Simulation summary

With r2SCAN meta-GGA, we obtain for Fe3Pt5 [C2/c, #15] a ⟨V_Bader⟩(Fe) of 9.9 Å³ and a ⟨V_Bader⟩(Pt) of 17.1 Å³.
Calculations on RbBaTaO4 [P2_1/m, #11] with r2SCAN+rVV10 yield a ⟨V_Bader⟩(Rb) of 27.2 Å³, a ⟨V_Bader⟩(Ba) of 26.5 Å³, a ⟨V_Bader⟩(Ta) of 12.0 Å³ and a ⟨V_Bader⟩(O) of 19.5 Å³.
With r2SCAN+rVV10, we obtain for C24H20BNa [I-42m] a ⟨V_Bader⟩(Na) of 10.4 Å³, a ⟨V_Bader⟩(B) of 2.3 Å³, a ⟨V_Bader⟩(C) of 11.4 Å³ and a ⟨V_Bader⟩(H) of 6.7 Å³.
With r2SCAN meta-GGA, we obtain for YPt2Cu [P4/mmm, #123] a ⟨V_Bader⟩(Y) of 12.5 Å³, a ⟨V_Bader⟩(Pt) of 20.7 Å³ and a ⟨V_Bader⟩(Cu) of 12.9 Å³.
With r2SCAN meta-GGA, we obtain for MgIrIn4 [I4/mcm] a ⟨V_Bader⟩(Mg) of 6.4 Å³, a ⟨V_Bader⟩(Ir) of 26.9 Å³ and a ⟨V_Bader⟩(In) of 24.2 Å³.
With r2SCAN+U, we obtain for MnCr2TiO6 [R3] a ⟨V_Bader⟩(Mn) of 9.6 Å³, a ⟨V_Bader⟩(Cr) of 7.8 Å³, a ⟨V_Bader⟩(Ti) of 7.0 Å³ and a ⟨V_Bader⟩(O) of 11.7 Å³.
With r2SCAN meta-GGA, we obtain for MoNi4Ru [Cmcm] a ⟨V_Bader⟩(Mo) of 12.8 Å³, a ⟨V_Bader⟩(Ni) of 10.8 Å³ and a ⟨V_Bader⟩(Ru) of 14.3 Å³.
Calculations on Cs4RbK3I8 [R-3m, #166] with r2SCAN+rVV10 yield a ⟨V_Bader⟩(Cs) of 41.8 Å³, a ⟨V_Bader⟩(Rb) of 30.2 Å³, a ⟨V_Bader⟩(K) of 23.9 Å³ and a ⟨V_Bader⟩(I) of 63.9 Å³.